First-principles data

compound & case & theory & remark & C_Q(¹⁷O) [MHz] \\
\hline
a-InGaZnO$_4$ & O atom (bonded to 2 In and 2 Ga; 3.71 Å from the defect) at an O vacancy holding two H (charge +2; as one H on metal and a hydroxyl; the missing O was bonded to 3 In and 1 Zn; nearest metals In at 1.8 Å, Zn at 2.0 Å, In at 2.4 Å, In at 2.6 Å and Ga at 3.5 Å) & LAK on r2SCAN geometries & such values missed their lab check; a learned potential made the glass; includes a lasting rearrangement of the glass & -1.88 \\